{"compound": "bare RuAl(110)", "system": "C atom (bonded to H, 2 C and Ru; one of 4 alike) of intact adsorbed tricarbonyl(1,3-cyclohexadiene)ruthenium, coverage 1.00 per nm²", "method": "RPBE ΔSCF on r²SCAN+rVV10 geometries", "remark": "not checked against measurements", "core-level C 1s binding-energy shift (relative to C bonded to H, 2 C and Ru in gaseous Ru(chd)(CO)3, a mean over 4 such atoms, after adding the adsorbate-free surface's work function) [eV]": -1.99}
{"compound": "pristine (110) facet of rutile-phase GeO2", "system": "etch step *GeBr + HBr(g) → *GeBr-Br + H (on 1 O) (HBr splitting its H-Br bond; once the site has reacted with 1 HBr), supercell cross-section 1.07 nm²", "method": "r²SCAN+rVV10", "remark": "not checked against measurements; other bonds change too; sensitive to the slab's thickness", "product energy minus the sum of the isolated reactant energies [eV]": -1.51}
{"compound": "*Al(CH2CHCH2)I → *AlI + *CH2CHCH2 on the Al-terminated (100) facet of NiAl", "method": "harmonic transition-state theory on RPBE//rev-vdW-DF2", "remark": "the saddle has no imaginary mode on a rigid slab; the barrier may be too low, as DFT didn't follow the whole path", "lg(k_fwd/s⁻¹) at 200 °C": 9.8, "lg(k_fwd/s⁻¹) at 300 °C": 10.3, "lg(k_fwd/s⁻¹) at 400 °C": 10.7, "log10(k_rev/s⁻¹) at 300 °C, per site at unit coverages": 1.4}
{"compound": "monoclinic hafnium(IV) oxide", "space_group": "P2_1/c", "system": "Mg_Hf–W_Hf complex, charge -1, spin 1/2, about C1 symmetry, nucleus: Hf with 7 O at 2.04 to 2.23 Å, 3.42 Å from the atom with the most spin", "method": "PBEsol on HSE06 geometries", "remark": "hardly checked against measurements for such a metal; the isotropic part lacks core polarization", "Hf-177 isotropic HFCC [MHz]": 25.7, "¹⁷⁷Hf anisotropic hyperfine parameter b (A∥ = a + 2b) [MHz]": 0.91}
{"compound": "Se-for-S substitution in suspended single-layer GeS with puckered (phosphorene-like) structure", "method": "HSE06", "remark": "the defect holds the carrier little better than the perfect sheet does; the carrier is lower when delocalised; an unsure charge correction; such values missed their lab check", "charge-state transition level (+2/+1) referenced to the VBM [eV]": -0.70, "charge-state transition level (+2/+1) under the CBM [eV]": 3.16, "position of the +2/+1 defect transition level relative to E_vac [eV]": -6.29}
{"compound": "amorphous indium gallium oxide with an atomic In:Ga ratio of 1:2", "system": "O atom (bonded to 3 Ga; 3.98 Å from the defect) at interstitial H (charge -1; as a hydroxyl; nearest metals Ga at 2.5 Å, Ga at 2.5 Å, Ga at 2.5 Å, Ga at 2.6 Å and In at 2.8 Å)", "method": "r2SCAN", "remark": "not checked against measurements; a learned potential made the glass; metals trap two of the electrons, and in HSE06 such forms are almost never as stable as charge +1; includes a lasting rearrangement of the glass; without the cell's charged background, about 0.2 eV higher per unit of positive charge; with the core hole its sign may differ", "initial-state ΔBE(O 1s) vs. the O mean in the defect-free film [eV]": -0.12, "O 1s BE shift (initial state only, same atom, defective minus pristine) [eV]": 0.15}
{"compound": "3C-carborundum", "system": "Ir_Si center, 3C polytype, charge 0, spin 1/2, about Cs symmetry, nucleus: Ir with 4 C at 1.99 to 2.00 Å, part of the defect and with the most spin", "method": "PBEsol on HSE06 geometries", "remark": "transition-metal guests' couplings missed their lab check; probably depends on the cell's size; much of the isotropic part may be the PAW potential's error; the PAW potential made test molecules' isotropic parts too large; the orbital term is left out, and may be large; the isotropic part lacks core polarization", "isotropic ¹⁹³Ir hyperfine coupling a [MHz]": -3.96}
{"compound": "zinc blende cadmium(II) telluride", "system": "Ag_Cd–Na_Cd complex, charge 0, Cs symmetry, local vibrational mode: the 2nd highest of 4 found about its light atoms, mostly of atoms other than the defect's Na", "method": "HSE06 at r²SCAN's lattice", "remark": "may lie within the host's longitudinal optical band", "harmonic frequency calculated in the 64-atom host supercell with one k-point [cm⁻¹]": 179}